molybdenum diffusion along the (11-24)[1-100] symmetric tilt grain boundary in hexagonal close-packed ruthenium
functional: r2SCAN meta-GGA
remark: this method missed its lab check
migration barrier of the pair of substitutional Mo and a vacancy on Ru sites (along [1-100]): 1.96 eV
migration barrier of the pair of substitutional Mo and a vacancy on Ru sites (along [22-4-3]): 1.86 eV
migration barrier of the Mo interstitial or interstitialcy (along [1-100]): 2.03 eV
migration barrier of the Mo interstitial or interstitialcy (along [22-4-3]): 1.64 eV